According to rev-vdW-DF2, SiH3CH3(ads) → SiH2CH3(ads) + H(ads) on Mo3Si(110) (Si termination, O precoverage 17.0 nm⁻²) (1.35 nm² cell) (remark: the layer has a lower arrangement that the search missed; the surface itself rearranges; counts from the reactant's rearranged layer; the top may be too high, as its layer is in a higher form than the reactant's; the search may have missed a lower arrangement of the layer; may include a further rebuilding of the surface) has a breaking Si-H bond distance at the TS of 2.08 Å, a magnitude of the imaginary frequency at the transition state in the rigid-slab approximation of 918 cm-1, a net QTAIM charge on the adsorbate in the transition state of -0.13 e and an E_ZPE(TS) − E_ZPE(IS) of -0.07 eV.
According to r2SCAN+rVV10//rev-vdW-DF2, BHF2 on Pt(111) (remark: the same calculation in rev-vdW-DF2 missed its lab check on binding energies; some starts fell apart, so it may be short-lived) has a ΔG_ads (harmonic approximation, 200 °C, 10 Pa) of 0.86 eV, a ΔG_ads (harmonic approximation, 300 °C, 10 Pa) of 1.05 eV and a ΔG_ads (harmonic approximation, 400 °C, 10 Pa) of 1.25 eV.
At the r2SCAN-D4//rev-vdW-DF2 level, solid Mo(C11H19N2)4 (C11H19N2 has SMILES CC(C)(C)c1cc(C(C)(C)C)[n-]n1) (molecular crystal, space group C2/c, 2 formula units per primitive cell) (remark: the same calculation in rev-vdW-DF2 missed its lab check on differences between like compounds) shows an electronic energy change on sublimation (no vibrational terms) of 162.3 kJ/mol, a heat of sublimation at 298 K (approximated as static energy − 2RT) of 157.3 kJ/mol and a dispersion component (D4) of the static energy of sublimation of 128.9 kJ/mol.
At the HSE06 ΔSCF on r2SCAN+rVV10 geometries level, an N atom (in C2H6N; bonded to 2 C, and to Ge of the surface) of the adsorbed product of the step Zr(NMe2)4 → Zr(NMe2)3* + NMe2* on bare (100)-oriented germanium surface with asymmetric dimers in a primitive (2×2) pattern (coverage 0.78 per nm²) (remark: its lab check passed, but had no case like this; the product may have lower forms) shows a N 1s core ionization energy (relative to the vacuum level of the surface with no adsorbate, calibrated using one experimental peak) of 402.58 eV.
According to binary-encounter-Bethe (BEB) theory on G0W0 levels//ωB97X-D3(BJ), gaseous SiF3(NiPr2) (name: (diisopropylamino)trifluorosilane) (remark: not checked against measurements) has an electron energy at the ionization cross section maximum of 84 eV.
According to r2SCAN+rVV10, (0001)-oriented wurtzite ZnO between short-circuited (110)-oriented RhAl electrodes (8 cation planes thick, CsCl-type RhAl strained to fit the film, abrupt single-domain model, at the interface that the polarization points away from) (remark: not checked against measurements; the electrode is strained by up to 6.0%) has a 2D density of O(film)···Al(electrode) close contacts of 11.1 per nm², a minimum d(O–Al) across the interface (film O, electrode Al) of 1.89 Å, an average contact length d_avg from oxygen in the film to aluminum in the electrode of 1.92 Å, a 2D density of Zn(film)···Al(electrode) close contacts of 2.2 per nm², a minimum d(Zn–Al) across the interface (film Zn, electrode Al) of 2.72 Å and an average contact length d_avg from zinc in the film to aluminum in the electrode of 2.72 Å.
At the HSE06 level, V_O + 2 H near the a-Al2O3/a-SiO2 interface (5.2 Å into the amorphous Al2O3 from interface 1) (remark: one site in one model; the passivant doesn't stay bonded at the defect) shows a total spin magnetic moment (q = +1) of 1 μ_B and a maximum Hirshfeld spin moment on a single atom (H), charge state +1 of 0.21 μ_B.
According to PBEsol ΔSCF on HSE06 geometries, a Si atom (bonded to 3 N at 1.76 to 1.78 Å; 1.8 Å from the defect's centre; 6.5 Å into the amorphous Si3N4 from the interface) at an N vacancy (charge -3; 6.2 Å into the amorphous Si3N4 from the interface) in a stack of SiO2/Si3N4 stack (remark: atoms' shifts narrowly missed their lab check; one small model of the interface; not converged with the cell's size; the frozen core made Si's shifts 12% too large in test molecules) has a core-level shift (CLS) of Si 2p from its mean binding energy inside the pristine (defect-free) amorphous Si3N4 of -2.55 eV, a Si 2p initial-state shift with respect to the average binding energy in the interior of the amorphous Si3N4 without the defect of -1.93 eV and a screening contribution to the Si 2p binding-energy shift with respect to the average inside the a-Si3N4 without the defect of -0.62 eV.
At the PBEsol level, the band of the bend of OH bonded to Si (mixed with the Si-O stretch of OH bonded to Si; the lower in wavenumber of 2 such; 3 modes per cell) at the reacting site after the step Hf-O-H* + TiCl4 → Hf-O-TiCl3* + HCl (earlier: HfCl4 binds at O-H and loses Cl as HCl, then H2O replaces the grafted group's Cl with OH, releasing HCl (three times)) on α-cristobalite SiO2(101) surface with 4.9 single silanol groups per nm² (1.6 nm² cell) (remark: such values missed their lab check in r2SCAN+rVV10; the product may have lower forms) shows an intensity-weighted mean harmonic frequency of 874 cm-1.
At the HSE06 on r2SCAN geometries level, an O atom (bonded to 2 In and 2 Zn; to 1 In and 2 Zn without the defect; 3.88 Å from the defect) at an O vacancy holding one H (charge +1; as H on metal; the missing O was bonded to 1 In and 3 Zn; nearest metals In at 1.8 Å, Zn at 2.1 Å, Zn at 2.2 Å, Zn at 2.2 Å and In at 3.3 Å) in amorphous In-Zn oxide (In:Zn = 1:3) (remark: such values missed their lab check; a learned potential made the glass) shows a ¹⁷O QCC (C_Q) of -1.74 MHz.
According to r2SCAN, AlP in No. 216 (in tension along [110], other stresses relaxed) has a volumetric strain at a tensile strain of 1% of 0.5 %, a volumetric strain at a tensile strain of 2.5% of 1.2 %, a volumetric strain at a tensile strain of 5% of 2.3 %, a volumetric strain at a tensile strain of 7.5% of 3.3 %, a volumetric strain at a tensile strain of 10% of 4.2 % and a volumetric strain at a tensile strain of 12.5% of 4.9 %.
At the r2SCAN level, an H atom (neighbours In at 1.80 Å (which has 5 O), In at 1.96 Å (5 O); nearest O at 2.47 and 2.48 Å) at an O vacancy with one H 3.5 Å away (charge -1; as H on metal; the missing O was bonded to 2 In and 1 Zn; the metals nearest to the vacant site are In at 1.6 Å, Zn at 1.7 Å, Zn at 1.8 Å, In at 3.6 Å and Zn at 4.0 Å) in amorphous mixed oxide of indium, gallium and zinc in the atomic proportions 2:1:2 (remark: such values missed their lab check, which had only other elements; a learned potential made the glass; metals trap two of the electrons, and in HSE06 such forms are almost never as stable as charge +1) shows a C_Q(²H) of 0.077 MHz and a quadrupolar asymmetry of 0.02.
According to HSEsol, the V_O–Cl_O complex in cuprite Cu2O (in its lowest form at each charge) (remark: not checked against measurements) has a relaxation volume for q = +1, EF at the VBM of 0.9 Å³, a relaxation volume at charge +1, Fermi level at the bottom of the conduction band of 4.6 Å³, a lower bound over defect orientations of the formation energy change per unit tensile biaxial strain in the (001) plane, charge +1, Fermi level at VBM of -3 meV/%, a biaxial strain coefficient of the defect formation energy ((001) plane, tensile positive), highest value over all orientations, charge state +1, Fermi energy at the valence-band edge of 1 meV/%, a rate of change of the formation energy with uniaxial-stress tensile strain along [110], q = +1, Fermi energy at the valence band edge, lowest value over orientations of -6 meV/% and a formation energy change per unit tensile strain under [110] uniaxial stress, highest value over orientations, q = +1, EF at the valence band maximum of 4 meV/%.
According to rev-vdW-DF2, Ti substituting for Al at the coincidence interface of NiAl(110) with two sheets of graphene (one solute atom per 1.04 nm², matched at 9:20 surface cells, rotated by 30°, graphene strained by 0.8% and -1.2%) (remark: not checked against measurements; an idealized interface, with no sites tried inside the graphene) has a lowest segregation energy, referenced to a substitutional site in bulk NiAl (negative values favour segregation) of -0.17 eV.
According to PBEsol on HSE06 geometries, the Zn_Al–Cl_O complex in alpha-Al2O3 in No. 167 (charge +1, spin 1/2, about C1 symmetry) has a N↑ − N↓ summed over all Al atoms of -0.01 electrons, a N↑ − N↓ summed over all Cl atoms of 0.01 electrons, a N↑ − N↓ summed over all O atoms of 0.99 electrons and a N↑ − N↓ summed over all Zn atoms of 0.01 electrons.
According to r2SCAN on HSE06 geometries, the O_P–Cd_Ga complex in GaP (charge -1, spin 1/2, about C3v symmetry, nucleus: Ga with 4 P at 2.36 to 2.37 Å, 3.99 Å from the atom with the most spin, mean of 3 alike) (remark: this charge is never the stable one; probably depends on the cell's size) has a Voronoi spin population of the atom of 0.007 electrons.
At the RPBE level, an individual Cl atom on the (100) surface of Fe shows a nearest-neighbor Fe distance at the lowest-energy site of 2.39 Å, a perpendicular height over the clean surface's highest atom, in the most favorable site of 2.14 Å, a q_Bader at the most stable adsorption site of -0.65 e and an abs(μ_spin) on the adatom (Hirshfeld, lowest site) of 0.16 μ_B.
According to PBEsol on HSE06 geometries, the point defect W_Hf in polar orthorhombic HfO2 in No. 29 (charge -1, spin 3/2, about C1 symmetry, nucleus: O with 2 Hf at 2.09 to 2.11 Å and 1 W at 2.13 Å, 2.13 Å from the atom with the most spin) (remark: the electron may be partly the host's own) has a ¹⁷O isotropic hyperfine coupling constant of 1.82 MHz, an A_dip(¹⁷O) (A∥ = A_iso + 2A_dip) of 1.52 MHz, a ¹⁷O NQCC of 1.97 MHz and a Voronoi spin population of the atom of 0.098 electrons.
At the DD-r2SCAN level, the point defect N_O in hexagonal La2O3 in No. 164 (net spin 0 μB at charge +7 and 1 μB at charge +6, in a metastable form at charge +6) (remark: it has rearranged away from the named sites; one charge is never the lowest (negative U); an unsure charge correction; such values missed their lab check) shows an energy released on relaxing charge state +7 from the equilibrium geometry of charge state +6 to its own of 1.20 eV, a Huang–Rhys factor for lattice relaxation after the charge-state change +6 → +7, evaluated in charge state +7 of 61, an effective phonon energy ħΩ in charge state +7, along the +7/+6 configuration coordinate of 16 meV, an energy released on relaxing charge state +6 from the equilibrium geometry of charge state +7 to its own of 1.21 eV, a Huang–Rhys factor for lattice relaxation after the charge-state change +7 → +6, evaluated in charge state +6 of 62 and an effective phonon energy ħΩ in charge state +6, along the +7/+6 configuration coordinate of 16 meV.
According to HSE06 on r2SCAN+rVV10 geometries, non-polar orthorhombic (Pbcn) HfO2 with N on 1.56% of the anion sites and F on 1.56% of the anion sites (stress-free, Hf32O62NF cell) (remark: not checked against measurements) has a shift of the highest occupied level from its position in the polar Pca2_1 phase, using anion alignment of 0.21 eV and a conduction-band offset relative to the polar Pca21 phase (anion-aligned) of 0.03 eV.
According to ωB97M-V/C-PCM//B3LYP-D4, the acid-hydrolytic rupture of the Si–N linkage of SiF3-NHSiH3 (a molecular model of silicon nitride) by H3O⁺ in aqueous media (2 further explicit waters, etchant at 1 mol/L, associative path) (remark: this method missed its lab check) has a free energy of adduct intermediate IM3 with respect to the isolated reactants at 25 °C of -5.7 kJ/mol, a Gibbs free energy of TS4 (Si–O cleavage and H transfer) relative to the separated reactants at 25 °C of 34.8 kJ/mol, a ΔG for forming the fourth intermediate, an adduct, from the isolated reactants at 25 °C of 16.7 kJ/mol, a Gibbs energy of the fifth transition state relative to the separated reactants (Si-N breaks and 2 H transfers, 25 °C) of 29.0 kJ/mol and a relative Gibbs energy of the post-reaction complex (25 °C, separated reactants as zero) of -50.5 kJ/mol.
At the HSE06 level, the Zn_In–N_O complex in cubic In2O3 (charge -1, spin 1/2, on the In site with 6 O at a mean 2.19 Å, about C1 symmetry, nucleus: In with 1 N at 2.16 Å and 5 O at 2.18 to 2.24 Å, 2.16 Å from the atom with the most spin) shows a Voronoi spin population of the atom of -0.004 electrons, a s-orbital spin population in the atom's PAW sphere of -0.007 electrons, an atomic p spin population ρp (PAW sphere) of -0.005 electrons and a d-orbital spin population in the atom's PAW sphere of 0.002 electrons.
At the harmonic transition-state theory on optB88-vdW//rev-vdW-DF2 level, the reaction Al(CH3)3* → Al(CH3)2* + CH3* on Rh(111) precovered with 1.3 hfac per nm² (1.57 nm² cell, hfac: hexafluoroacetylacetonate) (remark: the same calculation in rev-vdW-DF2 missed its lab check on clean surfaces' barriers; an adsorbed state may be short-lived; may be too fast, as any rise to the separated fragments isn't counted) shows a log10 kf(200 °C) in s⁻¹ of 11.8, a log10 kf(300 °C) in s⁻¹ of 11.9 and a log10 kf(400 °C) in s⁻¹ of 12.0.
According to r2SCAN, Re_Ta substitutional defect in amorphous Ta50Si20N30 (mean over sites) (remark: not checked against measurements; a learned potential made the glass; sites were chosen for an easy hop of the host's atom) has an Em into a neighbouring V_Ta of 1.93 eV.
According to G0W0@ωB97X-D3(BJ)//ωB97X-D3(BJ), gaseous MoI2 (name: molybdenum diiodide) (remark: not checked against measurements) has a binding energy of occupied level 1, counted from the highest, with levels of like energy grouped of 8.3 eV, a binding energy of occupied level 2, counted from the highest, with levels of like energy grouped of 8.7 eV, a binding energy of occupied level 3, counted from the highest, with levels of like energy grouped of 9.3 eV, a binding energy of occupied level 4, counted from the highest, with levels of like energy grouped of 9.4 eV, a binding energy of occupied level 5, counted from the highest, with levels of like energy grouped of 9.9 eV and a binding energy of occupied level 6, counted from the highest, with levels of like energy grouped of 10.1 eV.
According to r2SCAN ΔSCF on r2SCAN+rVV10 geometries, a surface Ti atom (bonded to 5 O, and to O of the adsorbate; 1.6 Å below the adsorbate-free surface's top heavy atom; Ti-O 1.85 to 2.04 Å, Ti-adsorbate O 2.01 Å) beside the adsorbed product of the step OH* + MeSO3H → O3SMe* + H2O on hydroxylated anatase TiO2(001) at a terminal OH coverage of 4.7 nm⁻² (coverage 0.78 per nm²) (remark: its lab check passed, but had no case like this; the real surface's full reconstruction is left out; its calibration, in a metal, may not carry over; the product may have lower forms; less sure for a transition metal in a compound) has a Ti 2p3/2 core ionization energy (relative to the vacuum level of the surface with no adsorbate, calibrated using one experimental peak) of 463.64 eV.
At the rev-vdW-DF2 level, S absorbed interstitially beneath the Al-terminated (110) surface of γ-phase TiAl (indices of the four-atom cell, 1.5 S atoms/nm², most stable site up to 2.15 Å deep) (remark: metastable, as a structure with a displaced host atom lies lower) shows a h_S above the clean-surface top atomic plane of -2.43 Å, a d_min(S–Ti) of 2.28 Å, a d_min(S–Al) of 2.31 Å and a net charge on sulfur (Bader partitioning) of -1.95 e.
According to harmonic transition-state theory on optB88-vdW//rev-vdW-DF2, the reaction Ir(EtCp)(CO)2* → Ir(CO)2* + (EtCp)* on Ir(111) precovered with 5.6 CO per nm² (1.61 nm² cell) (remark: the same calculation in rev-vdW-DF2 missed its lab check on clean surfaces' barriers; may be too fast, as any rise to the separated fragments isn't counted) has a log10 kf(200 °C) in s⁻¹ of 10.7, a log10 kf(300 °C) in s⁻¹ of 11.2 and a log10 kf(400 °C) in s⁻¹ of 11.6.
According to r2SCAN, diffusion of the pair of substitutional Mo and a vacancy on Ni sites along the Σ5 (310)[001] symmetric tilt grain boundary in CsCl-type NiAl (remark: not checked against measurements; a lower path may exist) has a migration energy along [001] of 2.34 eV.
According to PBEsol on HSE06 geometries, the Mn_Ga–As_N complex in GaN (charge 0, spin 2, about C3v symmetry, nucleus: Ga with 3 N at 1.93 to 1.94 Å and 1 As at 2.30 Å, 3.86 Å from the atom with the most spin, mean of 3 alike) (remark: the isotropic part lacks core polarization) has an isotropic hf interaction constant a of ⁶⁹Ga of 11.9 MHz and an axial hyperfine coupling constant b of ⁶⁹Ga (with A∥ = a + 2b) of 1.18 MHz.
At the PBEsol on r2SCAN geometries level, the point defect Zn_N in Ta4N3 in No. 139 (vacancy-ordered rock-salt structure, the lowest of the inequivalent sites) (remark: not checked against measurements) shows an E_sol(Zn) vs. bulk Zn and N2 of 6.66 eV.
According to HSE06, the Ti_Al–Si_Al complex in AlN (charge +1, spin 1/2, about C1 symmetry, nucleus: Al with 4 N at 1.86 to 1.95 Å, 3.15 Å from the atom with the most spin) has a ²⁷Al nuclear quadrupole coupling constant (NQCC) of 4.85 MHz, a η_EFG of 0.09, a Voronoi spin population of the atom of 0.003 electrons, a s-orbital spin population in the atom's PAW sphere of 0.001 electrons and an atomic p spin population ρp (PAW sphere) of 0.001 electrons.